{"formula": "gas-phase dissociative ionization e⁻ + Ir(Me-amd)(CO) → Ir(CO)⁺ + Me-amd + 2 e⁻", "case": "Me-amd: N,N'-dimethylacetamidinato", "xc": "PBE0-D3(BJ)//ωB97X-D3(BJ)", "remark": "not checked against measurements", "thermochemical threshold energy at 0 K [eV]": 12.07}
{"formula": "the gas-phase dissociative electron attachment e⁻ + SnH2(NCMe) → SnH(NCMe) + H⁻", "case": "NCMe: acetonitrile", "xc": "CCSD(T)//ωB97X-D3(BJ)", "remark": "not checked against measurements", "thermochemical threshold energy at 0 K [eV]": 1.99}
{"formula": "formation of the NH2⁺/MoF5⁻ ion pair in electron collisions with free MoF5(NH2) molecules", "xc": "PBE0-D3(BJ)//ωB97X-D3(BJ)", "remark": "not checked against measurements", "thermochemical threshold energy at 0 K [eV]": 10.04}
{"formula": "gas-phase dissociative ionization e⁻ + NtBu → tBu⁺ + N + 2 e⁻", "case": "parent molecule: tert-butylnitrene", "xc": "ωB97M-V//ωB97X-D3(BJ)", "remark": "not checked against measurements", "thermochemical threshold energy at 0 K [eV]": 9.73}
{"formula": "gas-phase dissociative electron attachment e⁻ + YCp3 → YCp2 + Cp⁻", "xc": "r2SCAN-D4//ωB97X-D3(BJ)", "remark": "not checked against measurements", "thermochemical threshold energy at 0 K [eV]": 2.20}
{"formula": "reaction HfHF(g) + e⁻ → HfH⁻(g) + F(g)", "xc": "ωB97M-V//ωB97X-D3(BJ)", "remark": "not checked against measurements; spin-contaminated", "thermochemical threshold energy at 0 K [eV]": 6.54}
{"formula": "gas-phase dissociative electron attachment e⁻ + Hdmap → (CH3)2NCH2C(CH3)OH⁻ + H", "case": "parent molecule: 1-dimethylamino-2-propanol", "xc": "ωB97M-V//ωB97X-D3(BJ)", "remark": "not checked against measurements", "thermochemical threshold energy at 0 K [eV]": 3.95}
{"formula": "gas-phase electron-impact dissociative ionization YCl3(C2H4) + e⁻ → C2H4⁺ + YCl3 + 2e⁻", "xc": "ωB97M-V//ωB97X-D3(BJ)", "remark": "not checked against measurements", "thermochemical threshold energy at 0 K [eV]": 11.04}